compound	space group	case	functional	result
barium silver tantalum oxide (Ba4AgTa3O12)	R-3m	-	HSE06	theoretical energy gap 3.46 eV
Ti2MoAu2	I4/mmm	-	r2SCAN	bulk modulus K 172 GPa
ThAgAsO	P4/nmm	-	r2SCANh	V/N 18.3 A^3/atom
Cu2HgSiTe3Se	Cm	-	r2SCAN+rVV10	shear elastic modulus 24 GPa; Young's modulus 63 GPa
quartz-type BAsO4	P3121	-	r2SCAN	magnetic moment per atom 0.00 μB/atom
barium silver niobium oxide (Ba2AgNb3O10)	I-4m2	-	DD-r2SCANH with spin-orbit coupling	theoretical energy gap 2.91 eV
Co2Al3Te8	P-3m1	scheme: MBD-FI, parts: layers	HSE06+TS (on r2SCAN+rVV10's structures, with its gain from restacking)	interlayer binding energy at the HSE06+TS level 23.5 meV/Å²
strontium titanium tantalum nitride (Sr5Ti4TaN10)	P4/n	-	r2SCAN	density 5.35 g/cm³; decomposition energy (negative if stable) 16 meV/atom; cohesive energy 5.73 eV per atom; DOS at EF 0.11 per eV per atom
actinium tantalum oxide (AcTaO4)	Cmc21	-	PBEsol	area-weighted mean surface energy from the Wulff construction 0.97 J/m²; percentage of total facet area from the dominant form in the equilibrium morphology 40 %
Rb2MgIn7 intermetallic	P-4m2	-	r2SCAN+rVV10	magnetic moment per atom 0.00 μB/atom
CaInAl3Si5O16	P-1	-	r2SCAN+rVV10	V/N 13.7 A^3/atom
Ni8OSe15	P1	-	r2SCAN	magnetic moment per atom 0.00 μB/atom